Calculated properties

Ba2GaBi5 (space group I4mm), Sn substituting for Bi (12-fold site), 1 in 20 by TM (remark: doubtful) => electronic density of states near the Fermi level (within about 0.4 eV) 0.470 states/eV per atom
SeS (space group P212121), Cl substituting for S (site 2 of 2), 1 in 16 by rVV10 => ΔE_sub 0.27 eV
Cd6S5Se (space group R3, #146), neutral selenium-on-sulfur antisite defect (site 1 of 3), supercell of 24 atoms by DFT-HSE06 => mean radial shift ⟨Δr⟩ of the defect's first neighbours (negative if inward) 0.084 Å, largest host-atom relaxation distance 0.090 Å
(010)-oriented ordered CdS0.5Te0.5 surface (space group Pmc2_1, #26), 7.5 Å thick film by DFT-r2SCAN => computed lowest direct bandgap 1.297 eV
Ba3Ag3AuIn2 (space group Cm, #8) by DFT-r2SCAN => mean Au–neighbor distance (4 nearest neighbors) 3.032 Å, mean Ag–neighbor distance (4 nearest neighbors) 3.009 Å
(010)-oriented USi surface (space group Pnma, #62), 5.2 Å thick film by PBEsol+SOC => electronic density of states near the Fermi level (within about 0.2 eV) 2.381 states/eV per atom, largest single-site spin moment (m_max) 1.329 μB, largest magnitude of the atomic orbital moment μL 1.034 μB
BaCaCu2Si2 (space group P-3m1, #164) by vdW-DF3-opt1 => electronic density of states near the Fermi level (within about 0.2 eV) 0.682 states/eV per atom
(100)-oriented Zr2Ag3 surface (space group P4/nmm, #129), 7.0 Å thick film by WC => electronic density of states near the Fermi level (within about 0.2 eV) 1.021 states/eV per atom